According to DFT-LDA, ordered BaHf0.25Zr0.75O3 (Im-3m) (+2% biaxial strain in (001), no Poisson relaxation) has an average nearest-neighbour interatomic distance of 2.267 Å, a shortest O–neighbor distance in the first coordination shell of 2.065 Å and a longest O bond length in the first coordination shell of 2.131 Å.

At the DFT-LDA level, ordered W0.5Mo0.5O3 (Imma) (+3.6% axial strain along [001] at fixed cross-section) shows an average nearest-neighbour interatomic distance of 1.810 Å, a shortest W–neighbor distance in the first coordination shell of 1.741 Å and a longest W bond length in the first coordination shell of 1.895 Å.

At the GGA-PBE level, Ti3C2Si MAX phase (+1.6% biaxial strain in (0001), no Poisson relaxation) shows an average nearest-neighbour interatomic distance of 2.232 Å, a shortest Si–neighbor distance in the first coordination shell of 2.732 Å and a longest Si bond length in the first coordination shell of 2.732 Å.

According to GGA-PBE, W5MoN6 (P-6m2) (+1.5% biaxial strain in (0001), no Poisson relaxation) has an average nearest-neighbour interatomic distance of 2.207 Å, a shortest Mo–neighbor distance in the first coordination shell of 2.267 Å and a longest Mo bond length in the first coordination shell of 2.267 Å.

According to GGA-PBEsol, Ti3TaAl8 (Imm2) (+2% biaxial strain in (010), no Poisson relaxation) has an average nearest-neighbour interatomic distance of 2.744 Å, a shortest Ta–neighbor distance in the first coordination shell of 2.756 Å and a longest Ta bond length in the first coordination shell of 3.093 Å.

According to DFT-LDA, ordered KLi4Ta0.5Nb0.5O5 (P1) (+1.6% biaxial strain in (010), no Poisson relaxation) has an average nearest-neighbour interatomic distance of 1.969 Å, a shortest Ta–neighbor distance in the first coordination shell of 1.880 Å and a longest Ta bond length in the first coordination shell of 2.310 Å.

At the r²SCAN level, ordered Hf0.25Zr0.25Ti0.5O2 (Cm) (+1.12% [010]/[100] shear strain) shows an average nearest-neighbour interatomic distance of 1.912 Å, a shortest Hf–neighbor distance in the first coordination shell of 1.939 Å and a longest Hf bond length in the first coordination shell of 2.242 Å.

At the GGA-PBEsol level, a free-standing 2D crystal of ordered MoS0.25Se0.25Te1.5 (-1.5% in-plane biaxial strain) shows an average nearest-neighbour interatomic distance of 2.605 Å, a z_max − z_min of the atomic positions of 10.88 Å, a shortest Te–neighbor distance in the first coordination shell of 2.680 Å and a longest Te bond length in the first coordination shell of 2.790 Å.

At the PBE+D3(BJ) level, InGaSe2 (R3m) (on the lattice of InGaS2) shows an average nearest-neighbour interatomic distance of 2.515 Å and an average distance from the Se site to its 3 nearest neighbors of 2.519 Å.

At the PBE+D3(BJ) level, WSeTe (P63mc) (-2.25% biaxial strain in (0001), no Poisson relaxation) shows an average nearest-neighbour interatomic distance of 2.588 Å, a shortest Te–neighbor distance in the first coordination shell of 2.707 Å and a longest Te bond length in the first coordination shell of 2.707 Å.

According to GGA-PBEsol, AgAl (P4/mmm) (fixed AgIn cell) has an average nearest-neighbour interatomic distance of 3.002 Å and an average distance from the Al site to its 12 nearest neighbors of 3.021 Å.

At the GGA-PBE level, a free-standing 2D crystal of ordered Hf0.5Zr0.5SeTe shows an average nearest-neighbour interatomic distance of 2.753 Å, a z_max − z_min of the atomic positions of 3.367 Å, a lattice parameter along the a axis of 3.871 Å, a lattice parameter b of 6.701 Å and an average distance from the Zr site to its 6 nearest neighbors of 2.808 Å.

According to r²SCAN, VPbS2 (P63/mmc) (-3% biaxial strain in (11-20), no Poisson relaxation) has an average nearest-neighbour interatomic distance of 2.442 Å, a shortest Pb–neighbor distance in the first coordination shell of 2.805 Å and a longest Pb bond length in the first coordination shell of 3.277 Å.

At the GGA-PBE level, ordered LuIn1.5Al1.5 (Pmm2) (fixed Lu2In3Ga3 cell) shows an average nearest-neighbour interatomic distance of 3.005 Å and an average distance from the Al site to its 12 nearest neighbors of 3.099 Å.

At the GGA-PBEsol level, ordered Cd0.5Zn0.5S0.75Se0.25 (P3m1) (+3.6% axial strain along [1-100] at fixed cross-section) shows an average nearest-neighbour interatomic distance of 2.428 Å, a shortest Zn–neighbor distance in the first coordination shell of 2.334 Å and a longest Zn bond length in the first coordination shell of 2.459 Å.

At the r²SCAN level, ordered AlP0.75As0.25 (Amm2) (+2.4% axial strain along [010] at fixed cross-section) shows an average nearest-neighbour interatomic distance of 2.399 Å, a shortest P–neighbor distance in the first coordination shell of 2.391 Å and a longest P bond length in the first coordination shell of 2.423 Å.

At the GGA-PBEsol level, LuVO3 (Pm-3m) (fixed LaVO3 cell) shows an average nearest-neighbour interatomic distance of 2.080 Å and an average distance from the Lu site to its 12 nearest neighbors of 2.716 Å.

According to GGA-PBE, MgHg3Zn2S6 (P3m1) (-2.25% axial strain along [0001] at fixed cross-section) has an average nearest-neighbour interatomic distance of 2.431 Å, a shortest Zn–neighbor distance in the first coordination shell of 2.326 Å and a longest Zn bond length in the first coordination shell of 2.433 Å.

According to GGA-PBEsol, MgHgZnTe3 (Imm2) (+2% uniaxial strain along [010], other dimensions held) has an average nearest-neighbour interatomic distance of 2.736 Å, a shortest Zn–neighbor distance in the first coordination shell of 2.661 Å and a longest Zn bond length in the first coordination shell of 2.686 Å.

At the GGA-PBE level, YbScSi2 (Amm2) (+1.5% biaxial strain in the (100) plane, other dimensions held) shows an average nearest-neighbour interatomic distance of 2.675 Å, a shortest Si–neighbor distance in the first coordination shell of 2.436 Å and a longest Si bond length in the first coordination shell of 2.436 Å.

At the r²SCAN level, alpha-Sn (Fd-3m) (+1.5% biaxial strain in the (001) plane, other dimensions held) shows an average nearest-neighbour interatomic distance of 2.872 Å, a shortest Sn–neighbor distance in the first coordination shell of 2.872 Å and a longest Sn bond length in the first coordination shell of 2.872 Å.

According to GGA-PBE, cubic WO3 (fixed ReO3 cell) has an average nearest-neighbour interatomic distance of 1.888 Å and an average distance from the W site to its 6 nearest neighbors of 1.888 Å.

At the PBE+D3(BJ) level, ordered GaTe0.25Se0.5S0.25 (R3m) (-2.25% axial strain along [11-20] at fixed cross-section) shows an average nearest-neighbour interatomic distance of 2.453 Å, a shortest S–neighbor distance in the first coordination shell of 2.391 Å and a longest S bond length in the first coordination shell of 2.412 Å.

According to GGA-PBEsol, CdSnS3 (R32) (+1.5% [0001]/[11-20] shear strain) has an average nearest-neighbour interatomic distance of 2.555 Å, a shortest Cd–neighbor distance in the first coordination shell of 2.548 Å and a longest Cd bond length in the first coordination shell of 2.825 Å.

According to GGA-PBEsol, a free-standing 2D crystal of GeSb2S4 (+0.5% in-plane biaxial strain) has an average nearest-neighbour interatomic distance of 2.637 Å, a z_max − z_min of the atomic positions of 9.761 Å, a shortest Sb–neighbor distance in the first coordination shell of 2.641 Å and a longest Sb bond length in the first coordination shell of 2.863 Å.

According to GGA-PBEsol, a free-standing 2D crystal of ordered Zr0.5Ti0.5S3 (+1.5% in-plane biaxial strain) has an average nearest-neighbour interatomic distance of 2.298 Å, a z_max − z_min of the atomic positions of 5.702 Å, a shortest Zr–neighbor distance in the first coordination shell of 2.569 Å and a longest Zr bond length in the first coordination shell of 2.698 Å.

According to GGA-PBEsol, Ba3Zr2O7 (I4/mmm) (+3% [110]/[001] shear strain) has an average nearest-neighbour interatomic distance of 2.255 Å, a shortest O–neighbor distance in the first coordination shell of 2.086 Å and a longest O bond length in the first coordination shell of 2.119 Å.

According to GGA-PBE, ordered Mg0.5Zn0.5SiN2 (Pc) (+1.8% [010]/[001] shear strain) has an average nearest-neighbour interatomic distance of 1.832 Å, a shortest Mg–neighbor distance in the first coordination shell of 2.071 Å and a longest Mg bond length in the first coordination shell of 2.127 Å.

At the r²SCAN level, ScGaAl2As4 (I4/mmm) (fixed ScInAl2As4 cell) shows an average nearest-neighbour interatomic distance of 2.698 Å and an average distance from the Ga site to its 6 nearest neighbors of 2.701 Å.

At the GGA-PBEsol level, AuAg2Sn3 (Fmm2) (-3% axial strain along [100] at fixed cross-section) shows an average nearest-neighbour interatomic distance of 2.803 Å, a shortest Au–neighbor distance in the first coordination shell of 2.845 Å and a longest Au bond length in the first coordination shell of 2.904 Å.

At the r²SCAN level, ordered Sc0.5Al0.5N (P4/mmm) (+3% [100]/[001] shear strain) shows an average nearest-neighbour interatomic distance of 2.153 Å, a shortest Sc–neighbor distance in the first coordination shell of 2.153 Å and a longest Sc bond length in the first coordination shell of 2.160 Å.

At the GGA-PBEsol level, Cd2SbBr (P3m1) (fixed Cd2AsBr cell) shows an average nearest-neighbour interatomic distance of 2.673 Å and an average distance from the Sb site to its 4 nearest neighbors of 2.626 Å.